[DFT (r2SCAN)] orthorhombic calcium copper oxide CaCu2O3(100) slab in Pmmn, #59, 8.1 Å film: E_vac − E_VBM = 4.31 eV
[DFT (r2SCAN)] GaSF, neutral missing S atom in a sheet, 48-atom cell (remark: doubtful): E_vac − E_VBM = 6.79 eV
[optB88-vdW] monoclinic LiH2N in C2/c, #15, ultrathin sheet, 1 layer: E_vac − E_VBM = 4.59 eV
[DFT (r2SCAN)] trigonal thallium chromium fluoride Tl2CrF6(10-11) slab in P-3m1, #164, 10.4 Å film: E_vac − E_VBM = 7.13 eV
[DFT (PBEsol)] Rb2TeAt6 in I4/m, (101) surface, 13.5 Å film: E_vac − E_VBM = 5.38 eV
[hybrid DFT (HSE06)] scrutinyite (plumbic oxide), (010) slab, 14.8 Å film: E_vac − E_VBM = 8.42 eV
[PBEsol+D3] Ca2SnSe4 in Pbam, (010) surface, 5.8 Å film: E_vac − E_VBM = 5.09 eV
[DFT-LDA] trigonal MgZn2SSe2(11-20) slab in P3m1, #156, 6.0 Å film: E_vac − E_VBM = 6.05 eV
[SG4] rhombohedral CdIn4Sb4S(11-20) slab in R3m, #160, 4.5 Å film: E_vac − E_VBM = 4.82 eV
[HISS] Y2Te3 in Fddd, (010) surface, 12.1 Å film: E_vac − E_VBM = 5.72 eV
[SCAN+rVV10] tetragonal beryllium copper bromide BeCu2Br4(100) slab in I-42m, #121, 11.2 Å film: E_vac − E_VBM = 5.81 eV
[TM] orthorhombic Cd4ZnS4Te(100) slab in Imm2, #44, 8.3 Å film: E_vac − E_VBM = 5.16 eV
[DFT-LDA] monoclinic manganese gallium oxide(110) slab in C2/m, #12, 5.7 Å film (remark: not the ground state): E_vac − E_VBM = 4.74 eV
[DFT (PBEsol)] GaSb in P42/mnm, (001) surface, 8.7 Å film: E_vac − E_VBM = 4.85 eV; vs expt.: GaSb (F-43m): ionisation energy 4.8 eV (photoemission threshold)
[DFT (PBEsol)] orthorhombic barium magnesium tin arsenide BaMgSnAs2(100) slab in Cmc21, #36, 4.5 Å film: E_vac − E_VBM = 3.55 eV
[hybrid DFT (HSE06)] monoclinic caesium ozonide(001) slab in P21/c, #14, 7.7 Å film: E_vac − E_VBM = 4.59 eV